PBEsol gives Sc5AgS8 (F-43m) (+0.5% biaxial strain in the (111) plane) an energy relative to the unstrained cell of 0.322 meV/atom and a mean in-plane stress, positive in tension of 0.550 GPa.